Simulation summary

Cs2KInI6 in Fm-3m (-2.4% biaxial strain in the (001) plane) was studied in DFT-PBE (remark: doubtful), where its hole effective mass m<sub>h</sub>* harmonically averaged over directions equals 1.073 m₀.
Within DFT-PBEsol, TlSe-type TlInS<sub>2</sub> is found to have a hole effective mass m<sub>h</sub>* harmonically averaged over directions of 0.500 m₀.
double perovskite MgPb<sub>2</sub>TeO<sub>6</sub> in No. 225 (biaxial ε<sub>∥</sub> = +0.75%, (001) plane) was studied in AM05 (remark: doubtful), where its hole effective mass m<sub>h</sub>* harmonically averaged over directions equals 1.517 m₀.
Pb3Zr2TiO9 in Amm2 was studied in DFT-PBE, where its hole effective mass m<sub>h</sub>* harmonically averaged over directions equals 0.524 m₀.
Sn<sub>4</sub>S<sub>5</sub>Se<sub>3</sub> in No. 156 was studied in PBE+D3(BJ) (remark: doubtful), where its hole effective mass m<sub>h</sub>* harmonically averaged over directions equals 0.454 m₀.
Within DFT-PBEsol, BaSr<sub>3</sub>F<sub>8</sub> in No. 166 (biaxial ε<sub>∥</sub> = -0.5%, (0001) plane) (remark: doubtful) is found to have a hole effective mass m<sub>h</sub>* harmonically averaged over directions of 2.801 m₀.
SiGe3O8 in C2 was studied in DFT-r2SCAN, where its hole effective mass m<sub>h</sub>* harmonically averaged over directions equals 2.778 m₀.
BaSrZrHfO6 in Pmmm was studied in DFT-PBEsol (remark: doubtful), where its hole effective mass m<sub>h</sub>* harmonically averaged over directions equals 1.196 m₀.
Within AM05+U, dolomite CaMgC<sub>2</sub>O<sub>6</sub> in No. 148 (remark: doubtful) is found to have a hole effective mass m<sub>h</sub>* harmonically averaged over directions of 3.766 m₀.
YScGa<sub>2</sub>O<sub>6</sub> in No. 164 (biaxial ε<sub>∥</sub> = -1.5%, (10-10) plane) was studied in DFT-r2SCAN, where its hole effective mass m<sub>h</sub>* harmonically averaged over directions equals 1.174 m₀, its strain-induced change in total energy equals 4.744 meV per atom and its mean in-plane normal stress in the tension-positive convention equals -4.287 GPa.
Within DFT-r2SCAN, Hf<sub>3</sub>Ti<sub>2</sub>O<sub>10</sub> in No. 139 (remark: doubtful) is found to have a hole effective mass m<sub>h</sub>* harmonically averaged over directions of 0.661 m₀.
Within DFT-PBEsol, BaInO<sub>2</sub>I in No. 63 (remark: doubtful) is found to have a hole effective mass m<sub>h</sub>* harmonically averaged over directions of 1.242 m₀.
Within DFT-PBEsol, Ga7Te10 in R32 (at 4 GPa) is found to have a hole effective mass m<sub>h</sub>* harmonically averaged over directions of 1.029 m₀.
Within DFT-r2SCAN, HfTiSi2O8 in Pmmm (-1.5% biaxial strain in the (010) plane) is found to have a hole effective mass m<sub>h</sub>* harmonically averaged over directions of 2.030 m₀ and a mean in-plane normal stress in the tension-positive convention of -10.90 GPa.
Within DFT-r2SCAN, MgHgS<sub>2</sub> in No. 115 is found to have a hole effective mass m<sub>h</sub>* harmonically averaged over directions of 0.425 m₀.
PbZnSeTe in No. 156 (same cell size and shape as PbCdSeTe) was studied in DFT-PBEsol, where its hole effective mass m<sub>h</sub>* harmonically averaged over directions equals 0.533 m₀.
double perovskite Ba<sub>2</sub>CaTeO<sub>6</sub> (at p = 12 GPa) was studied in DFT-PBE (remark: doubtful), where its hole effective mass m<sub>h</sub>* harmonically averaged over directions equals 1.467 m₀.
Mg3Al2N4 in C2/c (-1.2% uniaxial strain along [100]) was studied in revTPSS, where its hole effective mass m<sub>h</sub>* harmonically averaged over directions equals 0.726 m₀.
Within DFT-PBE, LiBiSn<sub>2</sub>O<sub>6</sub> in No. 123 (remark: doubtful) is found to have a hole effective mass m<sub>h</sub>* harmonically averaged over directions of 1.636 m₀.
Within DFT-PBE, SnPF in No. 156 is found to have a hole effective mass m<sub>h</sub>* harmonically averaged over directions of 0.311 m₀.
Sb2Ti2O7 in Fd-3m (on the lattice of Sb2Sn2O7) was studied in DFT-r2SCAN (remark: doubtful), where its hole effective mass m<sub>h</sub>* harmonically averaged over directions equals 1.835 m₀.
Within DFT-PBEsol, InHF<sub>2</sub> in No. 123 (same cell size and shape as ScHF<sub>2</sub>) is found to have a hole effective mass m<sub>h</sub>* harmonically averaged over directions of 0.585 m₀.
In the lab, GaN (wurtzite, P63mc) shows a hole mass of 0.8 m_e. Within DFT (LDA), zinc-blende GaN is found to have a hole effective mass m<sub>h</sub>* harmonically averaged over directions of 0.337 m₀.
Ga<sub>4</sub>Se<sub>3</sub>S in No. 156 (biaxial ε<sub>∥</sub> = +2%, (0001) plane) was studied in PBE+D3(BJ), where its hole effective mass m<sub>h</sub>* harmonically averaged over directions equals 0.196 m₀, its strain-induced change in total energy equals 6.174 meV per atom and its mean in-plane normal stress in the tension-positive convention equals 2.136 GPa.
Within RPBE, KCaZrNbO<sub>6</sub> in No. 216 (remark: doubtful) is found to have a hole effective mass m<sub>h</sub>* harmonically averaged over directions of 1.435 m₀.
In<sub>2</sub>ScAlN<sub>4</sub> in No. 8 was studied in DFT-r2SCAN, where its hole effective mass m<sub>h</sub>* harmonically averaged over directions equals 1.364 m₀.
Within DFT-PBEsol, BaZnCO<sub>3</sub>F<sub>2</sub> in No. 176 (biaxial ε<sub>∥</sub> = +1.5%, (10-10) plane) (remark: doubtful) is found to have a hole effective mass m<sub>h</sub>* harmonically averaged over directions of 4.846 m₀.
GaAl3As3Sb in Cm was studied in PBE+D3(BJ), where its hole effective mass m<sub>h</sub>* harmonically averaged over directions equals 0.190 m₀.
Within DFT-PBEsol, pyrochlore Bi<sub>2</sub>Sn<sub>2</sub>O<sub>7</sub> (biaxial ε<sub>∥</sub> = +4.5%, (001) plane) (remark: doubtful) is found to have a hole effective mass m<sub>h</sub>* harmonically averaged over directions of 0.930 m₀.
Within LAK, Al<sub>3</sub>As<sub>2</sub>Sb in No. 8 is found to have a hole effective mass m<sub>h</sub>* harmonically averaged over directions of 0.264 m₀.
Within DFT-PBEsol, SiO2 in Ama2 (-1% biaxial strain in the (100) plane) (remark: doubtful) is found to have a hole effective mass m<sub>h</sub>* harmonically averaged over directions of 4.330 m₀.
Ga<sub>2</sub>AlSbAs<sub>2</sub> in No. 44 was studied in BLYP+D3 (remark: doubtful: the gap is so narrow that the bands may be inverted), where its hole effective mass m<sub>h</sub>* harmonically averaged over directions equals 0.050 m₀.